Calculated properties

- cubic RuAl(110) on an orthorhombic Y3GaO6(110) substrate: r2SCAN+rVV10 with HSE06 band edges (remark: this method failed a lab check: a barrier's change between two metals on one substrate) n-SBH 2.08 eV, p-SBH 3.35 eV
- body-centered cubic Li(110) on a monoclinic In6S7(001) substrate: r2SCAN+rVV10 with HSE06 band edges (remark: this method failed a lab check: a barrier's change between two metals on one substrate) n-SBH -0.03 eV, p-SBH 0.74 eV
- tetragonal AlInAs2(100) [zincblende (110)]/orthorhombic Ag2SeO4(011): r2SCAN+rVV10 with HSE06 band edges band offset VBM(AlInAs2) − VBM(Ag2SeO4) 1.94 eV, band offset CBM(AlInAs2) − CBM(Ag2SeO4) 1.31 eV
- Fd-3m ZnGa2O4(110) on Pn-3m Cu2O(110): r2SCAN+rVV10 work of interfacial separation 1.15 J m-2, shortest interatomic distance across the interface 1.88 Å, interface dipole 0.01 eV